Simulation summary

## weberite-type La3TaO7, Ca_La
derived from HSE06, and from the study of a defect (r2SCAN, against HSE06's band edges) results
energy distance of the dopant acceptor level from the valence or conduction band edge, whichever is closer: 0.96 eV